crystal, symmetry, case, method, remark, result
NiPt3Si4, Pm, -, revTPSS, -, electronic density of states near the Fermi level (within about 0.4 eV) 0.277 states/eV per atom
ordered Cs0.5Rb0.5, Pm-3m, -, DFT (PBE), -, electronic density of states near the Fermi level (within about 0.2 eV) 1.090 states/eV per atom; average v_F 5.324 10⁵ m/s
ordered TlCl0.5Br0.5, R-3m, -, DFT (PBEsol), -, unit-cell parameter a 4.549 Å; lattice constant c 22.24 Å; density ρ 6.551 g/cm³; mean nearest-neighbour (NN) spacing 3.190 Å; closest atom–atom distance 3.164 Å
CuPt-ordered In0.5Ga0.5Sb, R3m, "(11-20) surface, 8.9 Å thin film", DFT-LDA, -, electron affinity 4.17 eV
CoNi2Cu, P4mm, "(110) surface, 7.1 Å film", DFT (PBE), -, work function Φ 4.72 eV
In3NPAs, P3m1, -, DFT-LDA, -, computed E_gap 0.00 eV
TaW, Cmmm, -, r2SCAN meta-GGA, -, electronic density of states near the Fermi level (within about 0.2 eV) 0.729 states/eV per atom; average v_F 6.506 10⁵ m/s
chalcopyrite BeSiN2, I-42d, "neutral antisite beryllium on the silicon sublattice (Be_{Si}), 32 atoms per supercell, pure elements as reference", PET-MAD-S 1.6 (machine-learned potential), -, defect formation enthalpy ΔH_f 4.68 eV
Ga3AlN4, P3m1, "neutral N vacancy (site 4 of 4), 32-atom cell", DFT (PBE), doubtful, net spin magnetisation per cell 0.180 Bohr magnetons; highest spin moment of any atom 0.023 Bohr magnetons
NbW3TeS3Se4, -, 2D sheet, DFT (PBEsol), -, E_form -0.69 eV/atom
Ti3CN2, C2/m, -, r2SCAN meta-GGA, -, cell volume per atom 9.7 Å³/atom
CaMgSi, Pnma, "neutral Si vacancy, 24-atom cell, from the pure elements", DFT-LDA, doubtful: it includes the strain energy of another functional's geometry, defect formation enthalpy ΔH_f 2.22 eV
Cs8BaPbBr12, R-3, -, revPBE, -, computed E_gap 4.12 eV
Pb3CdTe4, R-3m, "(11-20) surface, 6.7 Å film", DFT (PBEsol), -, E_surf 0.43 J/m2
CuPt-ordered GaP0.5As0.5, -, "(11-20) surface, 7.8 Å thin film", revPBE, -, ionization energy 5.12 eV
ordered Hf0.75Zr0.25N, Imm2, "(100) surface, 7.8 Å thin film", r2SCAN meta-GGA, -, work function Φ 4.11 eV